otherwise H-terminated Ge(110), reaction Ge2H6(g) → Ge2H5* + H* (dissociative adsorption) at two bonded surface atoms (bare Ge and bare Ge), slab model with a 1.36 nm² lateral cell
functional: transition-state theory on HSE06-D3(BJ)//r2SCAN+rVV10
remark: r2SCAN+rVV10 missed its lab check on barriers
log10 of the rate of crossing the barrier in s⁻¹ (from the gas at 1 Torr, per free site, 300 °C): -0.1
log10 of the rate of crossing the barrier in s⁻¹ (from the gas at 1 Torr, per free site, 400 °C): 0.2
log10 of the rate of crossing the barrier in s⁻¹ (from the gas at 1 Torr, per free site, 500 °C): 0.3
log10 of the rate constant of crossing the barrier in s⁻¹ (from the adsorbed state, 300 °C): 5.9
log10 of the rate constant of crossing the barrier in s⁻¹ (from the adsorbed state, 400 °C): 6.8
log10 of the rate constant of crossing the barrier in s⁻¹ (from the adsorbed state, 500 °C): 7.5

gas-phase dissociative ionization e⁻ + GaH3(py) → GaH2(py)⁺ + H + 2 e⁻, py: pyridine
functional: ωB97M-V//ωB97X-D3(BJ)
remark: not checked against measurements
thermochemical threshold energy at 0 K: 8.53 eV